Simulation summary

Crystal  Space group  Case  Method  Remark  Result
IrAgBi<sub>2</sub>O<sub>8</sub>  No. 10  Se-for-Bi substitution, 1 out of 4  r²SCAN  -  lattice parameter a 4.734 Å; b-axis lattice constant 6.888 Å; lattice parameter c 4.836 Å; average distance from the dopant site to its 6 nearest neighbors 2.112 Å; per-atom volume change ΔV/V<sub>0</sub> -0.548 %
BaS<sub>2</sub>O  No. 41  -  HSE06  -  density 3.333 g cm⁻³; average nearest-neighbor distance ⟨d<sub>NN</sub>⟩ 1.969 Å; lattice parameter a 8.251 Å; b-axis lattice constant 8.004 Å; lattice parameter c 6.562 Å; average distance from O to the nearest atom 1.709 Å
ordered In<sub>0.75</sub>Ga<sub>0.25</sub>Se  No. 6  2D form, 2 ML  PBEsol+D3  doubtful  E<sub>vac</sub> − E<sub>VBM</sub> 5.7 eV
TaW2SnS8  -  Cl substituting for S (next to 3 W) in a sheet, 1 in 32  r²SCAN  doubtful  E<sub>vac</sub> − E<sub>F</sub> 5.9 eV
Rb2NaIrBr6  P-3m1  -  PBEsol  -  θ<sub>D</sub> from the mean sound velocity 113.7 K
BaPtBiO<sub>6</sub>  No. 149  S-for-O substitution, 1 out of 18  r²SCAN  -  lattice parameter a 5.481 Å; lattice parameter c 5.803 Å; average distance from the dopant site to its 2 nearest neighbors 2.421 Å; per-atom volume change ΔV/V<sub>0</sub> 2.106 %
Zr<sub>2</sub>MoCu  -  (110) slab, ~7 Å thick, outermost Cu replaced by Zn  PBEsol  -  average nearest-neighbor distance ⟨d<sub>NN</sub>⟩ 2.784 Å; thickness between the outermost atoms 4.837 Å; nearest-neighbor distance between a substituted site and the rest of the film 2.869 Å
Hf<sub>2</sub>ZrIn<sub>4</sub>  No. 127  -  PET-MAD-S 1.6 (machine-learned potential)  -  K<sub>0</sub> 83 GPa
MgCdHgTe3  Cm  (010) surface, 9.2 Å film  LDA  -  computed VBM–CBM gap 1.3 eV
Ti<sub>4</sub>Mo<sub>2</sub>Si<sub>5</sub>  No. 15  -  r²SCAN  -  mean density of states in a window of roughly ±0.4 eV centred on E<sub>F</sub> 0.453 states/eV per atom
NbRu3Si2  P4/mmm  neutral Nb-on-Ru antisite (13-fold site), 24-atom cell, from the pure elements  PBEsol  -  formation energy 1.3 eV
YCuP  No. 109  -  PBEsol  without LO-TO splitting  highest optical phonon frequency at Γ 372 cm-1
Sr2Pd3ZnSi4  C222  -  AM05  -  mean density of states in a window of roughly ±0.4 eV centred on E<sub>F</sub> 0.410 states/eV per atom
PdCu<sub>5</sub>Zn<sub>6</sub>  No. 65  neutral Cu vacancy (site 2 of 3), pure-element reservoirs, 36-atom supercell  r2SCAN+D3(BJ)  -  formation energy 0.8 eV
K<sub>2</sub>CuNbSe<sub>4</sub>  No. 70  (1 0 0) facet, slab thickness = 5.7 Å  r²SCAN  -  E<sub>vac</sub> − E<sub>VBM</sub> 4.1 eV
ordered In<sub>0.6</sub>Ga<sub>0.4</sub>Sb  No. 119  (1 0 0) facet, slab thickness = 6.7 Å  r²SCAN  -  E<sub>vac</sub> − E<sub>VBM</sub> 4.7 eV
TaNb2ReS8  Imm2  As substituting for S (site 3 of 4), 1 in 16  BEEF-vdW  -  mean density of states in a window of roughly ±0.4 eV centred on E<sub>F</sub> 0.436 states/eV per atom
Na<sub>3</sub>Sr<sub>2</sub>CaSb<sub>2</sub>Bi  No. 38  neutral Na vacancy (site 2 of 2), pure-element reservoirs, 36-atom supercell  PET-OMat-S+D3(BJ) (machine-learned potential)  -  formation energy 1.2 eV
α-dicobalt silicide  -  (1 1 0) facet, slab thickness = 7.3 Å  PBEsol  -  mean density of states in a window of roughly ±0.2 eV centred on E<sub>F</sub> 1.041 states/eV per atom; spin polarization near the Fermi level -39.86 %; largest single-site spin moment (m<sub>max</sub>) 1.061 μB
Ta3Nb2C2N3  P3m1  Ru substituting for Ta (site 1 of 3), 1 in 12  r2SCAN+SOC  doubtful: it includes the strain energy of another functional's geometry  substitution energy E<sub>sub</sub> 1.2 eV
In4AlAsSb4  Imm2  P substituting for Sb (site 2 of 4), 1 in 12  r2SCAN+SOC  doubtful: it includes the strain energy of another functional's geometry  substitution energy E<sub>sub</sub> -0.2 eV
Ti2VFe  P4/mmm  (110) surface, 4.1 Å film  PBEsol  -  average nearest-neighbor distance ⟨d<sub>NN</sub>⟩ 2.391 Å; extent of the slab's atomic coordinates along the surface normal 2.192 Å; shortest interatomic distance d<sub>min</sub> 2.361 Å
Li6CuB4O10  P1  neutral vacancy on the oxygen sublattice (site 4 of 10), 42-atom supercell, elemental reference states  PBEsol  -  formation energy 4.6 eV
SrTaNiAs<sub>2</sub>  No. 22  -  r2SCAN+rVV10  -  cell volume per atom 20 Å³ per atom